First-principles data

Formula; Space group; System; Method; Remark; Result
bare (110)-oriented NiAl surface; -; ordered monolayer of the phosphonic acid C6H2F5O3P (R-PO(OH)2 → RPO3H* + ½ H2, R = pentafluorophenyl), surface density 2.89 molecules per nm², 1 in each cell; r2SCAN+rVV10 on rev-vdW-DF2 geometries; "this kind of calculation missed its lab check; such changes were mostly too negative"; coating-induced work function change -0.51 eV
CH3OH* → CH3* + OH* on C6H6-precovered Mo(321) (1.2 C6H6/nm²); -; lateral cell area: 1.67 nm²; rev-vdW-DF2; not checked against measurements; ΔE_rxn (species adsorbed separately) -2.24 eV
near-interface H interstitial in HfO2/Si(001); -; d = 7.9 Å into Si, interface 2, lower Si (001)/HfO2, q = +1: bonded to 2 Si, q = -1: bonded to 1 Si; HSE06; "one site in one model; its depth differs with its charge"; shortest bond length of the H atom, to Si, charge state -1 1.689 Å
m-O2Zr; -; Al_Zr–N_O, charge -1, spin 1/2, on the O site with 3 Zr at a mean 2.09 Å, about C1 symmetry, nucleus: O with 1 Al at 1.86 Å and 2 Zr at 2.02 to 2.14 Å, 2.76 Å from the atom with the most spin; HSE06; this charge is never the stable one; "¹⁷O principal hyperfine coupling constant (smallest in magnitude) -3.18 MHz; ¹⁷O HFC principal value Aii (second largest in magnitude) -3.23 MHz; ¹⁷O principal hyperfine coupling constant (largest in magnitude) -11.0 MHz; core contribution to the ¹⁷O Fermi contact term 1.84 MHz"
amorphous indium gallium zinc oxide with an atomic ratio of In:Ga:Zn = 1:1:2; -; "O atom (bonded to 1 In and 3 Zn; 2.92 Å from the defect) at an O vacancy with one H 4.3 Å away (charge -1; as H on metal; the missing O was bonded to 2 In and 2 Zn; the metals nearest to the vacant site are In at 1.7 Å, Zn at 1.9 Å, Zn at 2.0 Å, Zn at 2.6 Å and Zn at 3.3 Å)"; HSE06 on r2SCAN geometries; "such values missed their lab check; a learned potential made the glass; it may ionize in a larger cell; metals trap two of the electrons, and in HSE06 such forms are almost never as stable as charge +1; includes a lasting rearrangement of the glass"; nuclear quadrupole coupling constant C_Q of ¹⁷O 1.27 MHz
nitrided SiO2 on (001) silicon; -; "added S atom (bonded to 2 Si at 2.12 to 2.16 Å with an angle of 110°; 0.4 Å into the Si from the interface) at a regular Si-Si bond with added S (charge 0; 0.9 Å into the Si from the interface) in a stack"; HSE06 ΔSCF; "atoms' shifts narrowly missed their lab check; one small model of the interface"; S 2p3/2 BE (vs. Si VBM, calibrated to one measured peak) 161.12 eV
alpha-Al2O3; R-3c; Au on Al's site, charge 0, spin 1, about C3 symmetry, nucleus: Au with 6 O at 2.06 to 2.16 Å, part of the defect and with the most spin; PBEsol on HSE06 geometries; "transition-metal guests' couplings missed their lab check; the orbital term is left out, and may be large"; "¹⁹⁷Au isotropic hyperfine coupling constant -93.0 MHz; gold-197 anisotropic hf parameter b (A∥ = a + 2b) -1.43 MHz"
a single Al adatom on Ir(100); -; -; PBEsol; the same calculation in r2SCAN+rVV10 missed its lab check on barriers; "lowest hopping diffusion barrier 1.137 eV; activation barrier for atomic exchange between the adatom and the surface layer 1.678 eV"
an extra C atom in amorphous Ru72B28; -; mean over cells, without zero-point energy; r²SCAN; "not checked against measurements; for H in metallic glasses such barriers are mostly above the measured ones; a learned potential made the glass"; solution energy plus diffusion barrier per atom, from diamond 2.01 eV
gaseous S(NHMe)(NEtMe); -; name: (ethylmethylamido)(methylamido)sulfur; binary-encounter-Bethe (BEB) theory on G0W0 levels//ωB97X-D3(BJ); not checked against measurements; "total cross section for ionization by electron impact at 70 eV 21.0 Å²; total cross section for ionization by electron impact at 100 eV 20.3 Å²; total cross section for ionization by electron impact at 200 eV 15.9 Å²; total cross section for ionization by electron impact at 500 eV 9.27 Å²; total cross section for ionization by electron impact at 1000 eV 5.59 Å²"
Nb diffusion along the Ir(111)/Ti-terminated TiN(111) coincidence interface; -; domain-matched at 16:13 surface unit cells, 13.9° twist, TiN carrying strains of 0.8% and 0.8%; RPBE; "the same calculation in r2SCAN missed its lab check; an idealized interface; metastable, as the host can rebuild around the defect"; "migration energy of the Nb–vacancy pair on Ir sites along [-101] 2.69 eV; migration energy of the Nb–vacancy pair on Ir sites along [1-21] 2.69 eV"
cubic AlRh; Pm-3m, cubic; neutral V_Rh, rich limits from the elemental reference phases or the onset of spontaneous vacancy formation, neglecting secondary compound phases; r²SCAN; not checked against measurements; "energy of formation at Rh-rich chemical potentials 1.78 eV; energy of formation at Al-rich chemical potentials 0.00 eV"
HF/H3O⁺ etching step that cleaves the Si-H bond of Si(OH)3-H in aqueous solution; -; 1 M pre-complexed etchant, +3 explicit H2O, associative route; PBE0-D3(BJ)/SMD//B3LYP-D4; this method missed its lab check; "relative Gibbs energy of the pre-reactive complex (25 °C, separated reactants as zero) 20.7 kJ mol⁻¹; free energy of TS1 (Si–F formation with H transfer) relative to the isolated reactants at 25 °C 65.0 kJ mol⁻¹; Gibbs free energy of the intermediate (adduct) relative to the separated reactants at 25 °C 46.4 kJ mol⁻¹; Gibbs free energy of TS2 (Si–H bond cleavage with H transfer) relative to the separated reactants at 25 °C 69.8 kJ mol⁻¹; Gibbs free energy of the product complex relative to the separated reactants at 25 °C -77.8 kJ mol⁻¹"
wurtzite AlN; P6_3mc, hexagonal; O_N–Zr_Al, charge 0, spin 1, about Cs symmetry, nucleus: Al with 1 O at 1.82 Å and 3 N at 1.85 to 1.88 Å, 3.21 Å from the atom with the most spin, mean of 2 alike; PBEsol on HSE06 geometries; "the ground state is unsure; the isotropic part lacks core polarization"; "²⁷Al isotropic hyperfine coupling constant 6.42 MHz; ²⁷Al anisotropic hyperfine constant b (A∥ = a + 2b) 0.47 MHz"
indium zinc oxide (amorphous, 1 In per 3 Zn); -; "Zn atom (with a share of the trapped electrons; neighbours O at 1.97, 2.19 and 2.20 Å; nearest metal Zn at 2.45 Å; 2.84 Å from the defect) at interstitial H (charge -1; as a hydroxyl; nearest metals Zn at 2.5 Å, Zn at 2.6 Å, Zn at 2.7 Å, Zn at 2.7 Å and Zn at 2.8 Å)"; HSE06 on r2SCAN geometries; "such values missed their lab check; a learned potential made the glass; it may ionize in a larger cell; metals trap two of the electrons, and in HSE06 such forms are almost never as stable as charge +1; includes a lasting rearrangement of the glass"; "⁶⁷Zn quadrupole coupling C_Q (eQV_zz/h) -31.2 MHz; EFG tensor asymmetry 0.40"
As vacancy with added H near the interface of Al2O3 on cation-terminated In0.5Ga0.5As(001); -; 7.9 Å into the In0.5Ga0.5As from interface 1, its upper cation-terminated (001) face against Al2O3; HSE06; one site in one model; "total spin magnetisation in charge state +1 1 μ_B; shortest bond length of the H atom, to Ga, charge state +1 1.614 Å; intrinsic atomic orbital (IAO) partial charge of H in charge state +1 -0.13 e; highest Hirshfeld atomic spin density, on In, q = +1 0.21 μ_B"
the gas-phase insertion Si(CH3)3(N(CH3)2) + SiHCl → CH3N(CH3)Si(CH3)2SiHClCH3; -; -; transition-state theory with Eckart tunneling on PW6B95-D3(BJ)//ωB97X-D3(BJ); "the same calculation in ωB97M-V missed its lab check on rates; may be far slower at low pressure"; "log10 of the high-pressure-limit rate constant (cm³ molecule⁻¹ s⁻¹) at 100 °C -21.7; log10 of the high-pressure-limit rate constant (cm³ molecule⁻¹ s⁻¹) at 200 °C -20.5; log10 of the high-pressure-limit rate constant (cm³ molecule⁻¹ s⁻¹) at 300 °C -19.7; log10 of the high-pressure-limit rate constant (cm³ molecule⁻¹ s⁻¹) at 400 °C -19.1"
hydroxylated (-111) face of monoclinic-phase HfO2 with singly coordinated OH at 2.3 nm⁻² and bridging OH at 2.3 nm⁻²; -; "band of the C-H stretch of CH2 bonded to C and Ga (the lower in wavenumber of 2 such; one mode per cell) at the reacting site after the step O-H* + GaEt3 → O-GaEt2* + C2H6, A_cell = 1.3 nm²"; PBEsol; "not checked against measurements; the product may have lower forms; rough, from few k-points"; IIR per cell (in-plane, x + y) 73 km/mol
one Br atom on free-standing pristine monolayer 1H-WS2; -; -; rev-vdW-DF2 on r2SCAN+rVV10 geometries; barely checked against measurements; "atomic binding energy at the strongest binding site (free-atom reference, exothermic positive) 0.81 eV; energy relative to ½ Br2, at its deepest site 0.43 eV"
180° ferroelectric domain wall lying in the (31-40) plane of wurtzite CuBr; -; IDB* domain wall, kink-to-kink distance 3½ cells, elementary step carried by the kinks already present; LDA on r2SCAN+rVV10 geometries; "not checked against measurements; the cell's two walls may interact; the functionals may have ended in unlike forms of the wall"; domain wall energy per unit area 7.3 mJ/m²
N2H4(ads) on Rh(211) precovered with cyclopentadienyl (Cp) groups at 1.7 per nm²; -; lateral cell area: 1.78 nm²; RPBE//rev-vdW-DF2; "the same calculation in rev-vdW-DF2 missed its lab check on clean surfaces; the search may have missed a lower arrangement of the layer; the clean surface's cell may differ in width"; adsorption energy relative to that on the clean surface (positive = destabilized) 0.34 eV
aqueous oxidation of the Si-Si bond of Si(OH)3-SiH2PH2 (a cluster model of phosphorus-doped silicon) by peracetic acid; -; explicit solvation by 3 extra waters, 1 molar etchant, oxidation in more than one elementary step; r2SCAN-D4/SMD//B3LYP-D4; "this method missed its lab check; in ωB97M-V/SMD it lies below a neighboring minimum, so is no barrier from that side"; relative Gibbs energy of TS2 (hydrogen transfer, 25 °C, separated reactants as zero) 38.2 kJ mol⁻¹
orthorhombic CN4Si2; Aea2, orthorhombic; Re_Si, using elemental reference phases for the atomic chemical potentials; HSE06; "a hybrid suits this metal reservoir poorly; not checked against measurements"; energy of formation for net charge -3 with the electron chemical potential at the VBM 18.81 eV
TiO2/HfO2 superlattice (anatase structure, (100) orientation); -; 2 and 2 cation planes in turn, stress-free, space group Pmna, the ideal anatase cell's axes, single domain at 0 K and fixed strain; LDA; "the same calculation in r2SCAN+rVV10 missed its lab check; functionals give different space groups"; "average total (electronic + ionic) dielectric constant 41.9; cross-plane static dielectric constant κ 23.7; εa(0) 23.7; static κ along the b axis 81.6; εc(0) 20.4"